HSE06 run on Pd5Au(010) in C2/m, slab thickness = 12.4 Å (remark: doubtful) finished: electronic density of states near the Fermi level (within about 0.2 eV) = 1.234 states/eV per atom
r2SCAN run on Cs4Tl4Te4SeS in P-1 finished: ρ_calc = 5.393 g/cm³, average nearest-neighbor distance = 3.042 Å, lattice constant a = 8.334 Å, b-axis lattice constant = 8.668 Å, lattice parameter c = 9.778 Å, mean S–neighbor distance (2 nearest neighbors) = 2.644 Å
HSE06 run on Zn3STe2(010) in Imm2, slab thickness = 12.4 Å finished: calculated minimum direct band gap = 2.311 eV
r2SCAN run on shandite-type Rh3Pb2S2, cadmium at the lead position (6-fold site), 1 of 8 replaced finished: electronic density of states near the Fermi level (within about 0.4 eV) = 0.394 states/eV per atom
HISS run on V2CdBr6, two-dimensional structure finished: calculated largest E_g near the Fermi energy = 4.507 eV, calculated ε(lowest unoccupied) − ε(highest occupied) = 4.507 eV, highest spin moment of any atom = 2.750 μ_B
r2SCAN run on La2Ru3RhGe4 in P-4m2, neutral vacant germanium site (next to 1 Ge, 2 Rh and 2 Ru), simulation box of 30 atoms finished: electronic density of states near the Fermi level (within about 0.4 eV) = 0.528 states/eV per atom
r2SCAN run on beta1-Cu3Al, manganese at the aluminum position, 1 of 8 replaced finished: electronic density of states near the Fermi level (within about 0.4 eV) = 0.275 states/eV per atom, DOS spin polarization near E_F = -5.43 %, cell spin magnetic moment = 4.399 μ_B, highest spin moment of any atom = 4.100 μ_B
PET-OMat-S+D3(BJ) (machine-learned potential) run on AgAlTeSe in I2_12_12_1 finished: incompressibility = 52 GPa
PBEsol run on Ta4Ti3C7 in R3m, hafnium at the titanium position (site 2 of 3), 16.7% Hf substitution finished: electronic density of states near the Fermi level (within about 0.4 eV) = 0.284 states/eV per atom
MACE-MPA-0 (machine-learned potential) run on TiV in P4/nmm finished: formation energy = 0.0 eV/atom
MS-PBEl run on NaAg2Cl3 in I4/mmm, Se substituting for Cl (next to 5 Ag and 1 Na), 1 in 15 finished: substitution energy E_sub = 1.2 eV
PET-OMAD-S (machine-learned potential) run on MoIr2Al in P4/mmm finished: polycrystalline shear modulus in the Voigt-Reuss-Hill approximation = 153.1 GPa, VRH Young's modulus = 386.0 GPa, C11 = 507.2 GPa, C12 = 119.4 GPa, C13 = 197.9 GPa, C33 = 380.6 GPa
HSE06 run on Pt3Cu5 in Cmmm, lithium at the copper position (site 1 of 3), 1 of 20 replaced finished: electronic density of states near the Fermi level (within about 0.4 eV) = 0.361 states/eV per atom
HSE06 run on RhCo2(100) in P4/nmm, slab thickness = 10.3 Å finished: electronic density of states near the Fermi level (within about 0.2 eV) = 0.360 states/eV per atom, DOS spin polarization near E_F = -32.94 %, highest spin moment of any atom = 2.212 μ_B
r²SCAN+SOC run on TiVW(100) in P4/nmm, slab thickness = 10.8 Å (remark: doubtful: it includes the strain energy of another functional's geometry) finished: γ_surf = 2.6 J m⁻²
r2SCAN run on Au6Cu in P4/mmm, neutral vacant gold site (12-fold site), simulation box of 28 atoms finished: mean outward NN displacement Δr around the defect = -0.068 Å, maximum atomic displacement in the host lattice = 0.090 Å
r²SCAN+rVV10 run on MgNi2Cu3 in R-3m, (0001) surface, 18.8 Å film finished: workfunction = 4.3 eV
vdW-DF3-opt1 run on CsTlZn2Sb2(11-20) in P-3m1, slab thickness = 4.5 Å finished: EA = 2.8 eV
r2SCAN run on Cs2LaLuS4 in P-3m1, hafnium at the lanthanum position, 1 of 4 replaced finished: substitution energy E_sub = 2.1 eV
LDA run on AgCdHgAlS4 in Ama2 (remark: doubtful: it includes the strain energy of another functional's geometry) finished: formation energy = -0.6 eV/atom
WC run on Ni2AsPO8 in Imm2 (remark: doubtful: it includes the strain energy of another functional's geometry) finished: formation energy = -1.2 eV/atom
MACE-MPA-0 (machine-learned potential) run on SrMnPdAs2 in I-4m2 (remark: doubtful: it relaxed to a cell whose proportions differ from the given one's by over 8%) finished: incompressibility = 54 GPa
LDA run on Ca3IrSn3 in P-1, neutral calcium self-interstitial, 28-atom supercell, elemental reference states (remark: doubtful: it includes the strain energy of another functional's geometry) finished: formation energy E_f = 0.2 eV
HSE06 run on Ca2Pt4GaSi3 in C222, indium at the silicon position (5-fold site), 1 of 9 replaced (remark: doubtful: it includes the strain energy of another functional's geometry) finished: substitution energy E_sub = 0.4 eV